r2SCAN meta-GGA gives Ge₂NbO₆ (space group P2₁/c) a calculated least direct gap of 2.05 eV.
r2SCAN+U predicts that BaNi₂HfO₆ (space group Pmm2) has an energy of formation of -2.31 eV per atom.
r2SCAN meta-GGA predicts that Ti₂Co₆NiSi₃ (space group P3̄m1) has a volume of 11.3 Å³ per atom.
r2SCAN+rVV10 predicts that Fr2BiH (space group I4mm) has a volume of 50.8 Å³ per atom.
r2SCAN meta-GGA gives Ba₂AgTaO₅ (space group I4/mmm) a net moment of 0.00 μB per atom.
r2SCAN meta-GGA gives WNi (space group I4₁/amd) a density of 15.11 g/cm³, a cohesive energy of 6.08 eV/atom and a states at Fermi level of 0.956 per eV per atom.
r2SCAN meta-GGA gives YbZnCl₅ (space group C2/m) a calculated least direct gap of 0.52 eV.
r2SCAN+U gives ZnNiRuO₄ (space group Imm2) a shear modulus of 62 GPa and a Young's modulus of 167 GPa.